an isolated neutral Ar–Mo atom pair (lowest state found, referenced to the free atoms) was studied in scalar-relativistic CCSD(T) (remark: not checked against measurements), where its interatomic potential at 1.4 Å equals 26.27 eV, its interatomic potential at 1.5 Å equals 18.05 eV, its interatomic potential at 1.6 Å equals 12.40 eV, its interatomic potential at 1.8 Å equals 5.974 eV, its interatomic potential at 2 Å equals 3.121 eV and its interatomic potential at 2.2 Å equals 1.625 eV.
An F atom (bonded to C; one of 7 alike) of intact adsorbed octafluorocyclobutane on pristine α-Al2O3(0001) (adsorption density 0.73 nm⁻²) was studied in PBEsol ΔSCF on r2SCAN+rVV10 geometries (remark: not checked against measurements; less sure, as electrons probably drifted into a level that the hole pulls down), where its F 1s core-electron binding energy shift (ΔCEBE) relative to F bound to C in an isolated C4F8 molecule equals -0.13 eV.
Zr on Mo's site in 2H-MoSe2 (P63/mmc) (with the pure elements as reservoirs) was studied in HSE06 (remark: a hybrid suits this metal reservoir poorly; not checked against measurements), where its energy of defect formation with the Fermi level at the gap centre equals -1.32 eV, its thermodynamically stable charge state at E_F = E_VBM + E_g/2 equals -1 e, its defect formation energy at the valence band maximum (q = -1) equals -0.62 eV and its defect formation energy at the valence band maximum (q = -2) equals 0.10 eV.
Within DD-r2SCAN, a C–H defect pair (C_{Si}–H_{i}) in Si (most stable configuration of each charge state) is found to have a trap level E_t − E_v (0/−1) of 1.06 eV, a pressure coefficient of the (0/-1) charge transition level with respect to the valence band edge of -12 meV/GPa and a d[E_C − ε(0/-1)]/dP of -5 meV/GPa.
Within one-shot HSE06 on r2SCAN+rVV10 orbitals and geometries, a free-standing (011) film of 8 cation layers cut from polar orthorhombic (Pca21) HfO2 (polar axis c, with 1 × (F⁻ added on the positive face and H⁺ added on the negative face) per 37 Å² cell) (remark: not checked against measurements) is found to have a surface energy per unit area (mean of both faces, relative to the crystal and free HF at 0 K) of 1.01 J m-2, an energy with respect to the bulk monoclinic (P21/c) phase and isolated HF at 0 K of 363.4 meV per cation and an energy of the parent bulk crystal relative to the bulk monoclinic (P21/c) phase of 71.9 meV per cation.
CH3C(CH2)CH3(ads) → CH3C(CH)CH3(ads) + H(ads) on the Ru(10-11) surface was studied in harmonic transition-state theory on optB88-vdW//rev-vdW-DF2 (remark: the same calculation in rev-vdW-DF2 missed its lab check on barriers), where its lg(k_fwd/s⁻¹) at 200 °C equals 10.3, its lg(k_fwd/s⁻¹) at 300 °C equals 10.8, its lg(k_fwd/s⁻¹) at 400 °C equals 11.2, its log10(k_rev/s⁻¹) at 300 °C, per site at unit coverages equals 6.9 and its log10 of the reactive sticking probability at 300 °C equals 0.0.
An O atom (neighbours Ga at 1.89 Å (which has 5 O), In at 2.16 Å (5 O), In at 2.22 Å (6 O), In at 2.25 Å (5 O); 3.89 Å from the defect) at an O vacancy (charge +2; the missing O was bonded to 1 In and 2 Ga; nearest metals Ga at 2.1 Å, In at 2.3 Å, Ga at 2.8 Å, In at 3.4 Å and Ga at 3.4 Å) in amorphous indium-gallium oxide (3:1 In:Ga) was studied in r2SCAN ΔSCF (remark: not checked against measurements; a learned potential made the glass; includes a lasting rearrangement of the glass; without the cell's charged background, about 0.2 eV higher per unit of positive charge), where its O 1s core-level binding energy shift relative to the O average in the defect-free film equals 0.23 eV.
an O vacancy near the interface of SiO2 on the polar faces of 4H-SiC (0.4 Å into the amorphous SiO2 from interface 2, the C face, (000-1), of 4H-SiC against SiO2, total charge +1, reaction: among the atoms of Si-H-C, a step that breaks C-H and forms C-Si and O-H) was studied in r2SCAN (remark: one path at one site in one model; a more direct path may be much lower; more than one step, with one saddle converged; the products have a lower arrangement; not checked against measurements), where its reverse activation energy equals 0.29 eV.